{"formula": "BaBePH", "sg": "P3m1, trigonal", "xc": "PBEsol", "lowest ω_opt(Γ) (< 0 if imaginary) [cm^-1]": 173.4}
{"formula": "Ir₄Zn₅", "sg": "I4/mmm, tetragonal", "xc": "PET-OMat-S (machine-learned potential)", "lowest ω_opt(Γ) (< 0 if imaginary) [cm^-1]": 104.2}
{"formula": "Cd₄SnSe₅", "sg": "I4/mmm, tetragonal", "xc": "PET-MAD-S 1.6 (machine-learned potential)", "lowest ω_opt(Γ) (< 0 if imaginary) [cm^-1]": 32.80}
{"formula": "Ga₂AlB₂P₅", "sg": "Cm, monoclinic", "xc": "PBEsol", "lowest ω_opt(Γ) (< 0 if imaginary) [cm^-1]": 90.10}
{"formula": "TiRhCoSn", "sg": "F4̄3m, cubic", "xc": "r²SCAN", "remark": "not the ground state", "lowest ω_opt(Γ) (< 0 if imaginary) [cm^-1]": 179.2}
{"formula": "La₂Hf₂O₅Se₂", "sg": "I4/mmm, tetragonal", "xc": "MACE-MPA-0 (machine-learned potential)", "lowest ω_opt(Γ) (< 0 if imaginary) [cm^-1]": 40.20}
{"formula": "V₄AgTe₈", "sg": "F4̄3m, cubic", "xc": "MACE-MPA-0 (machine-learned potential)", "lowest ω_opt(Γ) (< 0 if imaginary) [cm^-1]": 47.97}
{"formula": "LaAu2ZnGa2", "sg": "P-3m1", "xc": "PBEsol", "lowest ω_opt(Γ) (< 0 if imaginary) [cm^-1]": 56.57}
{"formula": "Ge₃Te₄", "sg": "R3̄m, rhombohedral", "xc": "rVV10", "lowest ω_opt(Γ) (< 0 if imaginary) [cm^-1]": 17.83}
{"formula": "LaZrNbN₃", "sg": "P2₁/m, monoclinic", "xc": "PET-OMAD-S (machine-learned potential)", "lowest ω_opt(Γ) (< 0 if imaginary) [cm^-1]": 115.0}
{"formula": "Ti3GaC", "sg": "C2/m", "xc": "PET-MAD-S 1.6 (machine-learned potential)", "lowest ω_opt(Γ) (< 0 if imaginary) [cm^-1]": 116.2}
{"formula": "Ni5CuAl4", "sg": "P4/mmm", "xc": "MACE-MPA-0 (machine-learned potential)", "lowest ω_opt(Γ) (< 0 if imaginary) [cm^-1]": 89.31}
{"formula": "BiSb₃Te₆", "sg": "Pm, monoclinic", "xc": "PET-OMat-S+D3(BJ) (machine-learned potential)", "lowest ω_opt(Γ) (< 0 if imaginary) [cm^-1]": 36.55}
{"formula": "Rb₂TlBr₃", "sg": "Immm, orthorhombic", "xc": "PBEsol", "lowest ω_opt(Γ) (< 0 if imaginary) [cm^-1]": 28.17, "average high-frequency dielectric constant": 3.280, "static refractive index n(0) averaged over directions": 1.811}
{"formula": "Co₂NiCu₂", "sg": "I4mm, tetragonal", "xc": "EAM (force field)", "lowest ω_opt(Γ) (< 0 if imaginary) [cm^-1]": 113.9}
{"formula": "ZnGaBi", "sg": "F4̄3m, cubic", "xc": "r²SCAN", "lowest ω_opt(Γ) (< 0 if imaginary) [cm^-1]": 74.44}
{"formula": "La₂ZnPtO₆", "sg": "P2₁/c, monoclinic", "xc": "PBEsol", "lowest ω_opt(Γ) (< 0 if imaginary) [cm^-1]": 73.18}
{"formula": "Ag₃SiTe₄", "sg": "Pmn2₁, orthorhombic", "xc": "PBEsol", "lowest ω_opt(Γ) (< 0 if imaginary) [cm^-1]": 29.16}
{"formula": "CaMgAl", "sg": "P6̄2m, hexagonal", "xc": "MACE-MPA-0 (machine-learned potential)", "remark": "doubtful: it relaxed to a cell whose proportions differ from the given one's by over 8%", "lowest ω_opt(Γ) (< 0 if imaginary) [cm^-1]": 128.2}
{"formula": "CuSbTe", "sg": "Pnma", "xc": "MACE-MPA-0 (machine-learned potential)", "lowest ω_opt(Γ) (< 0 if imaginary) [cm^-1]": 29.19}
{"formula": "GaTaO₄", "sg": "C2/m, monoclinic", "xc": "PBEsol", "lowest ω_opt(Γ) (< 0 if imaginary) [cm^-1]": 98.98, "average high-frequency dielectric constant": 4.266, "static refractive index n(0) averaged over directions": 2.065}
{"formula": "ZrAu₂Ga", "sg": "Fm3̄m, cubic", "xc": "SevenNet-0 (machine-learned potential)", "lowest ω_opt(Γ) (< 0 if imaginary) [cm^-1]": 61.35}
{"formula": "TaMoS₄", "sg": "Pmma, orthorhombic", "xc": "rVV10", "lowest ω_opt(Γ) (< 0 if imaginary) [cm^-1]": 22.04}
{"formula": "Ir₂Ni₅Ga", "sg": "Fmmm, orthorhombic", "xc": "PBEsol", "lowest ω_opt(Γ) (< 0 if imaginary) [cm^-1]": 112.4}
{"formula": "HfZr2Ru3", "sg": "P-3m1", "xc": "PET-MAD-S 1.6 (machine-learned potential)", "lowest ω_opt(Γ) (< 0 if imaginary) [cm^-1]": 76.17}
{"formula": "MnRuSe₂", "sg": "P4̄m2, tetragonal", "xc": "rVV10", "lowest ω_opt(Γ) (< 0 if imaginary) [cm^-1]": 90.86}
{"formula": "Al2PN", "sg": "Cm", "xc": "PET-MAD-S 1.6 (machine-learned potential)", "lowest ω_opt(Γ) (< 0 if imaginary) [cm^-1]": 148.0}
{"formula": "CaNiPN", "sg": "P4/nmm, tetragonal", "xc": "PBEsol", "lowest ω_opt(Γ) (< 0 if imaginary) [cm^-1]": 158.8}
{"formula": "BaBi₂O₆", "sg": "P3̄1m, trigonal", "xc": "MACE-MPA-0 (machine-learned potential)", "lowest ω_opt(Γ) (< 0 if imaginary) [cm^-1]": 72.96}
{"formula": "Sc₃Cu₄Si₂", "sg": "P6̄2m, hexagonal", "xc": "PBEsol", "lowest ω_opt(Γ) (< 0 if imaginary) [cm^-1]": 132.1}
{"formula": "CoAl₃", "sg": "P3̄m1, trigonal", "xc": "SevenNet-l3i5 (machine-learned potential)", "lowest ω_opt(Γ) (< 0 if imaginary) [cm^-1]": 99.29}
{"formula": "BaAgBiS₃", "sg": "P2₁/m, monoclinic", "xc": "PET-OMAD-S+D3(BJ) (machine-learned potential)", "lowest ω_opt(Γ) (< 0 if imaginary) [cm^-1]": 36.12}